First-principles data

Calculations on TlLa2NaSe3S in Pm with PBEsol yield a calculated density of 5.558 g/cm^3, an avg. NN distance rNN of 2.976 angstrom, an a of 7.487 angstrom, a b-axis length of 4.311 angstrom, a c of 7.641 angstrom and a lattice parameter β (conventional cell) of 110.3 deg.
Calculations on Pt6Hf4Cd3Mg in Pm with r2SCAN yield a calculated density of 14.04 g/cm^3, an avg. NN distance rNN of 2.723 angstrom, an a of 7.830 angstrom, a b-axis length of 4.560 angstrom, a c of 7.898 angstrom and a lattice parameter β (conventional cell) of 109.6 deg.
Calculations on Pb2V6O in P-3m1 with r2SCAN yield a calculated density of 9.290 g/cm^3, an avg. NN distance rNN of 2.201 angstrom, an a of 5.816 angstrom, a c of 4.492 angstrom and a mean V NN distance of 2.014 angstrom.
Calculations on AgScSr2Te4 in P2/m with HSE06 yield a calculated density of 5.491 g/cm^3, an avg. NN distance rNN of 3.066 angstrom, an a of 7.692 angstrom, a b-axis length of 4.468 angstrom, a c of 7.836 angstrom and a lattice parameter β (conventional cell) of 109.7 deg.
With r2SCAN, we obtain for Zn4Mg2SeS4Te in Cm a calculated density of 3.965 g/cm^3, an avg. NN distance rNN of 2.400 angstrom, an a of 20.75 angstrom, a b-axis length of 4.006 angstrom, a c of 6.890 angstrom and a lattice parameter β (conventional cell) of 109.3 deg.
With r2SCAN, we obtain for La3YAg4O4 in I4mm a calculated density of 6.744 g/cm^3, an avg. NN distance rNN of 2.503 angstrom, an a of 5.641 angstrom, a c of 15.49 angstrom, a mean La–neighbor distance (4 nearest neighbors) of 2.361 angstrom and a mean Y–neighbor distance (4 nearest neighbors) of 2.227 angstrom.
With r2SCAN, we obtain for HfZrTa4Mo2C6 in Pm a calculated density of 11.99 g/cm^3, an avg. NN distance rNN of 2.197 angstrom, an a of 5.414 angstrom, a b-axis length of 3.127 angstrom, a c of 10.44 angstrom and a lattice parameter β (conventional cell) of 99.94 deg.
Calculations on GaFe4W3 in Pmmm with r2SCAN yield a calculated density of 13.02 g/cm^3, an avg. NN distance rNN of 2.582 angstrom, an a of 3.040 angstrom, a b-axis length of 4.231 angstrom, a c of 8.373 angstrom and a mean W–neighbor distance (8 nearest neighbors) of 2.598 angstrom.